clean Si(001)-(2×1) with rebonded SB steps, reaction BH3(g) → BH2* + H* (dissociative adsorption) at the two atoms of the upper terrace's last dimer (bare Si and bare Si), cell cross-section 4.73 nm² parallel to the surface by HSE06-D3(BJ)//r²SCAN+rVV10 (remark: not checked against measurements; the steps were kept buckled, though a level form with spins is lower in some methods) → adsorption energy before reaction (negative if bound) -2.12 eV, reaction energy (from the separated reactants to the product) -2.03 eV
α-cristobalite SiO2(101) with 4.9 single Si-OH groups per nm², reaction O-SiH3* + NH3 → O-SiH2(NH2)* + H2 (co-reactant's ligand exchange; following O-H* + SiH3(NiPr2) → O-SiH3* + HNiPr2; the grafted Si is bonded to one O of the surface), cell cross-section 1.63 nm² parallel to the surface by HSE06-D3(BJ)//r²SCAN+rVV10 (remark: not checked against measurements) → adsorption energy before reaction (negative if bound) -0.71 eV, reaction energy (from the separated reactants to the separated products) -0.83 eV, reaction energy (from the separated reactants to the adsorbed products, before desorption) -0.92 eV, desorption energy of the gaseous product 0.08 eV